{"compound": "Mg3Ti4", "space_group": "I4/mmm", "method": "r2SCAN", "calculated density [g/cm3]": 3.276, "mean nearest-neighbor separation [angstrom]": 2.831, "unit-cell parameter a [angstrom]": 2.861, "cell parameter along the c axis [angstrom]": 32.73, "mean distance d_avg of the 12 nearest atoms from the Mg site [angstrom]": 3.097}
{"compound": "GePb3SSe2Te", "space_group": "C2/m", "method": "r2SCAN", "calculated density [g/cm3]": 7.467, "mean nearest-neighbor separation [angstrom]": 2.963, "unit-cell parameter a [angstrom]": 28.59, "lattice constant b [angstrom]": 4.291, "cell parameter along the c axis [angstrom]": 7.370, "conventional unit cell angle β [degrees]": 95.42}
{"compound": "C10H10AuN2Se8", "space_group": "P-1", "method": "r²SCAN+D3(BJ)", "calculated density [g/cm3]": 3.564, "mean nearest-neighbor separation [angstrom]": 1.398, "unit-cell parameter a [angstrom]": 7.819, "lattice constant b [angstrom]": 8.212, "cell parameter along the c axis [angstrom]": 15.82, "average Se-site bond length (first coordination sphere) [angstrom]": 1.892}
{"compound": "As5B2Ga2In", "space_group": "R3m", "method": "r2SCAN", "calculated density [g/cm3]": 5.359, "mean nearest-neighbor separation [angstrom]": 2.253, "unit-cell parameter a [angstrom]": 3.823, "cell parameter along the c axis [angstrom]": 47.78, "average As-site bond length (first coordination sphere) [angstrom]": 2.319}
{"compound": "V2Al5Fe", "space_group": "Cmmm", "method": "PBEsol", "calculated density [g/cm3]": 4.316, "mean nearest-neighbor separation [angstrom]": 2.625, "unit-cell parameter a [angstrom]": 5.306, "lattice constant b [angstrom]": 7.992, "cell parameter along the c axis [angstrom]": 5.310, "mean distance d_avg of the 12 nearest atoms from the Al site [angstrom]": 2.714}
{"compound": "Au2In2STe3", "space_group": "C2", "method": "PBEsol", "calculated density [g/cm3]": 7.297, "mean nearest-neighbor separation [angstrom]": 2.550, "unit-cell parameter a [angstrom]": 13.54, "lattice constant b [angstrom]": 6.188, "cell parameter along the c axis [angstrom]": 6.254, "conventional unit cell angle β [degrees]": 115.6}
{"compound": "Ni4Rh5", "space_group": "C2/m", "method": "PBEsol", "calculated density [g/cm3]": 11.32, "mean nearest-neighbor separation [angstrom]": 2.560, "unit-cell parameter a [angstrom]": 8.182, "lattice constant b [angstrom]": 3.627, "cell parameter along the c axis [angstrom]": 7.818, "conventional unit cell angle β [degrees]": 108.6}
{"compound": "ordered Hf0.25Zr0.75Si2", "space_group": "P-1", "method": "r2SCAN", "calculated density [g/cm3]": 5.640, "mean nearest-neighbor separation [angstrom]": 2.563, "unit-cell parameter a [angstrom]": 7.318, "lattice constant b [angstrom]": 7.362, "cell parameter along the c axis [angstrom]": 8.456}
{"compound": "Al2Co4CrMn", "space_group": "R-3m", "method": "PBEsol", "calculated density [g/cm3]": 7.370, "mean nearest-neighbor separation [angstrom]": 2.426, "unit-cell parameter a [angstrom]": 3.983, "cell parameter along the c axis [angstrom]": 19.52, "mean distance d_avg of the 8 nearest atoms from the Mn site [angstrom]": 2.451}
{"compound": "Ru7Sn3", "space_group": "C2/m", "method": "r2SCAN", "calculated density [g/cm3]": 11.43, "mean nearest-neighbor separation [angstrom]": 2.618, "unit-cell parameter a [angstrom]": 12.99, "lattice constant b [angstrom]": 4.506, "cell parameter along the c axis [angstrom]": 5.443, "conventional unit cell angle β [degrees]": 104.0}
{"compound": "KSScSe", "space_group": "R3m", "method": "PBEsol", "calculated density [g/cm3]": 3.404, "mean nearest-neighbor separation [angstrom]": 2.761, "unit-cell parameter a [angstrom]": 3.864, "cell parameter along the c axis [angstrom]": 22.08, "mean distance d_avg of the 6 nearest atoms from the Sc site [angstrom]": 2.655}
{"compound": "Ga2HfO5", "space_group": "Cmcm", "method": "r2SCAN", "calculated density [g/cm3]": 6.910, "mean nearest-neighbor separation [angstrom]": 1.931, "unit-cell parameter a [angstrom]": 3.700, "lattice constant b [angstrom]": 9.926, "cell parameter along the c axis [angstrom]": 10.42, "mean distance d_avg of the 6 nearest atoms from the Hf site [angstrom]": 2.079}
{"compound": "NbO2", "space_group": "Pbca", "method": "r2SCAN", "calculated density [g/cm3]": 6.418, "mean nearest-neighbor separation [angstrom]": 2.055, "unit-cell parameter a [angstrom]": 4.984, "lattice constant b [angstrom]": 5.289, "cell parameter along the c axis [angstrom]": 9.808, "shortest interatomic distance involving Nb [angstrom]": 2.028, "experiment": "NbO2 (I41/a): density 5.9 g/cm³ (single crystal, 293 K)"}
{"compound": "WTiSi2C4", "space_group": "P3m1", "system": "P3m1 order with 30% unlike pairs", "method": "r2SCAN", "calculated density [g/cm3]": 5.981, "mean nearest-neighbor separation [angstrom]": 1.932, "unit-cell parameter a [angstrom]": 3.151, "cell parameter along the c axis [angstrom]": 21.70}
{"compound": "MnRu4Si3", "space_group": "I4/mmm", "method": "PBEsol", "calculated density [g/cm3]": 9.094, "mean nearest-neighbor separation [angstrom]": 2.499, "unit-cell parameter a [angstrom]": 4.120, "cell parameter along the c axis [angstrom]": 11.69, "average Si-site bond length (first coordination sphere) [angstrom]": 2.651}
{"compound": "Cu3O12Si4Sr", "space_group": "Im-3", "method": "r2SCAN", "calculated density [g/cm3]": 5.654, "mean nearest-neighbor separation [angstrom]": 1.876, "unit-cell parameter a [angstrom]": 6.995, "mean distance d_avg of the 6 nearest atoms from the Si site [angstrom]": 1.817}